Simulation summary

## Au6Mg in P4/mmm, neutral gold monovacancy (VAu) (12-fold site), 28-atom cell
PBEsol results
density of states within about 0.4 eV of the Fermi level: 0.282 states/eV per atom

## Sc3S2 in R-3m
HISS results
density of states within about 0.4 eV of the Fermi level: 0.555 states/eV per atom

## C15 Co2Sc
LDA results
density of states within about 0.4 eV of the Fermi level: 1.502 states/eV per atom
spin polarisation near the Fermi level: -1.03 %
largest spin moment on one atom: 0.018 μB

## ordered Fe2CoSn0.5Si0.5 in P-4m2, ruthenium replacing iron (RuFe) (13-fold site), 1 in 16
r2SCAN+rVV10 results
density of states within about 0.4 eV of the Fermi level: 0.595 states/eV per atom
spin polarisation near the Fermi level: -32.08 %
net spin moment of the cell: 46.4 μB
largest spin moment on one atom: 3.009 μB

## WC-type zirconium monotelluride, tungsten replacing zirconium (WZr), 1 in 18
LDA results
density of states within about 0.4 eV of the Fermi level: 0.422 states/eV per atom

## Ni9MoTi2 in P4/mmm, iron replacing nickel (FeNi) (site 3 of 4), 1 in 36
PBEsol results
density of states within about 0.4 eV of the Fermi level: 0.964 states/eV per atom

## Np3YH8 in Pm-3m
PBEsol results
remark: doubtful: the average over energy may be far from the value at the Fermi level itself, and can even change the other way
density of states within about 0.4 eV of the Fermi level: 1.131 states/eV per atom

## Au8CuSn2 in Immm, neutral Au vacancy (10-fold site), 33-atom cell
PBEsol results
density of states within about 0.4 eV of the Fermi level: 0.342 states/eV per atom

## InIr4Sr2Sb3 in P-4m2, neutral antimony monovacancy (VSb) (5-fold site), 40-atom cell
PBEsol results
density of states within about 0.4 eV of the Fermi level: 0.548 states/eV per atom

## Ca2Ni4AlSi3 in C222, Sb substituting for Si (4-fold site), 1 in 9
HSE06 results
remark: doubtful: the cells may differ in a second way, such as a distortion that only some of them made, so their differences needn't come from the stated change
density of states within about 0.4 eV of the Fermi level: 0.409 states/eV per atom

## ZnAg2Ca3 in P4/mmm, zirconium replacing calcium (ZrCa) (next to 4 Ag and 4 Zn), 1 in 12
r2SCAN+D3(BJ)-ATM results
density of states within about 0.4 eV of the Fermi level: 0.605 states/eV per atom

## BaSr3Pd in Pm-3m, Ag substituting for Pd, 12.5% Ag
r2SCAN+SOC results
density of states within about 0.4 eV of the Fermi level: 0.840 states/eV per atom

## Ba8Au2P in C2/m
HSE06 results
density of states within about 0.4 eV of the Fermi level: 0.898 states/eV per atom

## BiCu3S4 in P-43m
LDA results
density of states within about 0.4 eV of the Fermi level: 0.570 states/eV per atom

## Sn3TeSe8 in R-3m
rVV10 results
density of states within about 0.4 eV of the Fermi level: 0.336 states/eV per atom
shear modulus (Hill average): 14.67 GPa
Young's modulus (Hill average): 37.92 GPa
elastic constant C11: 80.11 GPa
elastic constant C12: 27.14 GPa
elastic constant C13: 15.35 GPa

## La2ScPt4Al3 in P-4m2, neutral Pt vacancy (site 3 of 3), 30-atom cell
optPBE-vdW results
density of states within about 0.4 eV of the Fermi level: 0.775 states/eV per atom

## InPd12Sb3 in P4/mmm
GAM results
density of states within about 0.4 eV of the Fermi level: 0.444 states/eV per atom

## Sn3CoIr2Sc3 in P-62m
r2SCAN+rVV10 results
density of states within about 0.4 eV of the Fermi level: 0.432 states/eV per atom
spin polarisation near the Fermi level: -9.01 %
largest spin moment on one atom: 0.836 μB

## WVNb2C3 in R3m, neutral vanadium monovacancy (v_{V}), 28-atom cell
HSE06 results
density of states within about 0.4 eV of the Fermi level: 0.330 states/eV per atom

## AlPt7 in Fm-3m, neutral platinum monovacancy (VPt) (next to 12 Pt), 32-atom cell
PBEsol results
density of states within about 0.4 eV of the Fermi level: 1.039 states/eV per atom

## Fe4BaSb12 in Im-3, osmium replacing iron (OsFe), 1 in 8
LDA results
density of states within about 0.4 eV of the Fermi level: 0.778 states/eV per atom
spin polarisation near the Fermi level: -31.64 %
net spin moment of the cell: 3.319 μB
largest spin moment on one atom: 0.522 μB

## CoIrW6 in Pm-3
PBEsol results
density of states within about 0.4 eV of the Fermi level: 1.083 states/eV per atom
spin polarisation near the Fermi level: -3.27 %
largest spin moment on one atom: 0.473 μB

## V4GaSiN2 in P-6m2, Mn substituting for V (site 1 of 2), 1 in 16
r²SCAN results
remark: doubtful
density of states within about 0.4 eV of the Fermi level: 0.674 states/eV per atom
spin polarisation near the Fermi level: -12.83 %

## 312 MAX phase Zr3C2Sn, neutral carbon monovacancy (VC), 36-atom cell
HSE06 results
density of states within about 0.4 eV of the Fermi level: 0.299 states/eV per atom